DFT results

We ran LDA on Nb5Mo (Cmmm) (-3.6% uniaxial strain along [010]) and found that its N(E) within ~0.2 eV of E$_{F}$ is 1.108 states/eV per atom and its σ$_{uniaxial}$ (tensile > 0) is -2.747 GPa.
When SrFe$_{2}$SiP (#107) (lattice fixed to that of CaFe$_{2}$SiP) is calculated with GGA-PBEsol (remark: without LO-TO splitting), the highest-frequency Γ mode without LO–TO splitting is 453 1/cm.
We ran PBEsol+D3(BJ) on Cu2Bi2O2SSe (P4mm) and found that its lowest optical phonon frequency at Γ (imaginary shown as negative) is 64.26 1/cm.
We ran SG4 on Au$_{3}$InSb$_{2}$ (#139) and found that its N(E) within ~0.2 eV of E$_{F}$ is 0.415 states/eV per atom.
When chalcopyrite AgAlSe$_{2}$ (#122) is calculated with HSE, the calculated band-gap energy is 2.33 eV. Measurements on it find a band gap of 2.55 eV (chalcopyrite).
We ran MACE-MPA-0 (machine-learned potential) on CaRhCoP2 (I-4m2) (+4.5% shear strain between [110] and [001]) and found that its lowest optical phonon frequency at Γ (imaginary shown as negative) is 115.9 1/cm.
When Al6P2AsSb3 (P3m1) (+3% biaxial strain in the (11-20) plane) is calculated with GGA-PBEsol (remark: without LO-TO splitting), the highest-frequency Γ mode without LO–TO splitting is 395 1/cm.
We ran HSE06+BSE on SrMoO$_{4}$ (#141) and found that its E$_{B}$ of the lowest-lying direct exciton is 2.087 eV, its lowest optically allowed excitonic transition energy is 3.667 eV and its RI at 589 nm (incl. excitons) is 1.860. In the lab, SrMoO4 (I41/a) shows a refractive index of 1.91 (at 589 nm).
When L12 CrNi$_{3}$ (+2% [001] uniaxial strain, lateral dimensions fixed) is calculated with AM05, the N(E) within ~0.2 eV of E$_{F}$ is 1.169 states/eV per atom, the ⟨v$_{F}$⟩ is 2.020 10⁵ m/s, the degree of spin polarisation around E$_{F}$ is 81.15 %, the maximum local spin moment is 2.099 Bohr magnetons, the strain energy is 4.148 meV per atom and the σ$_{uniaxial}$ (tensile > 0) is 6.200 GPa.
We ran r2SCAN+rVV10 on MgCdPd$_{3}$Si (#160) (uniaxial strain ε = -0.8% along [1$\bar{1}$00]) and found that its N(E) within ~0.2 eV of E$_{F}$ is 0.196 states/eV per atom.
We ran r²SCAN on 2H-ZnS (+2.25% [1$\bar{1}$00] uniaxial strain, lateral dimensions fixed) and found that its strain energy is 3.664 meV per atom and its σ$_{uniaxial}$ (tensile > 0) is 2.804 GPa.
When HfTaMo$_{4}$ (#65) is calculated with r²SCAN, the calculated density is 12.28 g/cm^3, the mean NN distance is 2.743 angstrom, the lattice parameter a is 4.522 angstrom, the lattice parameter b is 9.826 angstrom, the c is 4.523 angstrom and the average Hf-site bond length (8 nearest neighbors) is 2.841 angstrom.
We ran GGA-PBEsol on B$_{6}$Sb$_{5}$P (#157) (remark: doubtful) and found that its mean clamped-ion dielectric constant is 11.20 and its n$_{avg}$ (long-wavelength limit, mean over directions) is 3.346.
We ran PET-OMAD-S (machine-learned potential) on TiAgAl (#71) (remark: without LO-TO splitting) and found that its highest-frequency Γ mode without LO–TO splitting is 346 1/cm.
We ran PBEsol+DMFT on Ni$_{4}$SnSiO$_{8}$ (#216) (at p = 8 GPa) and found that its largest screened d-shell local moment in the paramagnetic phase is 1.868 Bohr magnetons and its largest instantaneous d-electron local moment is 1.903 Bohr magnetons.
When HfAuGa (F-43m) is calculated with LMBJ, the conduction-band effective mass is 0.42 mₑ.